tetragonal Ir5Ag in #123; r2SCAN; density: 20.01 g/cm³; mean distance to the nearest neighbour: 2.686 Å; lattice constant a: 2.732 Å; lattice constant c: 11.89 Å; mean distance from the Ag site to its 12 nearest neighbours: 2.844 Å